Simulation summary

Formula; Symmetry; Functional; Result
bismuth iron fluoride Bi2FeF8; C2/m, No. 12; r2SCAN+U; "conduction-band density-of-states effective mass 1.8 m_e; 300 K effective density of conduction-band states NC 6.3e+19 cm⁻³; gap to the next-higher conduction band in the same spin channel 0.29 eV; hole eff. mass 35 m_e; hole DOS effective mass 20 m_e; hole effective density of states (Nv) at 300 K 2.2e+21 cm⁻³"
barium bismuth titanate; I4/mmm, No. 139; DFT (r2SCAN); "conduction-band density-of-states effective mass 2.0 m_e; 300 K effective density of conduction-band states NC 7e+19 cm⁻³; energy difference between the first and second conduction bands 0.00 eV; hole eff. mass 1.7 m_e; hole DOS effective mass 2.4 m_e; hole effective density of states (Nv) at 300 K 9.2e+19 cm⁻³"
Na2MnThSe4; P2/m; r2SCAN+rVV10; "conduction-band density-of-states effective mass 1.2 m_e; 300 K effective density of conduction-band states NC 3.3e+19 cm⁻³; gap to the next-higher conduction band in the same spin channel 0.35 eV; hole eff. mass 1.1 m_e; hole DOS effective mass 1.9 m_e; hole effective density of states (Nv) at 300 K 6.5e+19 cm⁻³"
Bi2InO4F; C2/m; DFT (r2SCAN); "conduction-band density-of-states effective mass 0.89 m_e; 300 K effective density of conduction-band states NC 2.1e+19 cm⁻³; energy difference between the first and second conduction bands 0.94 eV; hole eff. mass 1.7 m_e; hole DOS effective mass 3.0 m_e; hole effective density of states (Nv) at 300 K 1.3e+20 cm⁻³"